Computed values

formula; symmetry; functional; remark; magnetic moment per atom [μB/atom]
ordered V2W0.5Mo1.5O11; P1, #1; r²SCAN; -; 0.00
WPt; Pmma, #51; OFR2; -; 0.00
Sc3RuBr4; I4_1/a, #88; r²SCAN+rVV10; -; 0.06
CsThIr4Ge4; P4/nmm, #129; r²SCAN; -; 0.00
Ga8BiAs7; F-43m, #216; HSE06; -; 0.00
Ca8Al3; P1, #1; r²SCAN; the magnetic order is undecided; 0.01
AgGa5S8; P-4, #81; r²SCAN+rVV10; -; 0.00
Co2Zn; I4/mmm, #139; r²SCAN; -; 1.09
La2ON; R-3m, #166; r²SCAN; -; 0.00
CaNiAs; I4_1md, #109; r²SCAN+rVV10; -; 0.00
Ta6B4C5; C2/m, #12; PBEsol; -; 0.00
Zr7RhInAl; P4/mmm, #123; r²SCAN; -; 0.00
Sr3Nb4O12F2; C2/c, #15; r²SCAN; -; 0.00
NiTi2Te4; C2/m; r²SCAN; -; 0.00
BaMgSiO4; P6_3, #173; r²SCAN; -; 0.00
Pd8Ge; I4/mmm, #139; r²SCAN; -; 0.00
LuNb4Se8; P6_3/mmc, #194; r²SCAN+rVV10; the magnetic order is undecided; 0.04
Li2Te; Pnma, #62; r²SCAN+rVV10; -; 0.00
Ba3W2O9; R-3c, #167; r²SCAN; -; 0.00
Cd2Zn2Ti9N8; P-3m1, #164; r²SCAN; -; 0.00
Sc5Zr10HgB28Bi; P3m1, #156; r²SCAN; -; 0.00
Rb6Cu3Mn2TaSe4S8; Fddd, #70; r²SCAN; the magnetic order is undecided; 0.17
Sr16AuZr7O32; P-1, #2; PBEsol; the magnetic order is undecided; 0.02
Cd15Zn16GaPTe31; Cm, #8; HSEsol; -; 0.00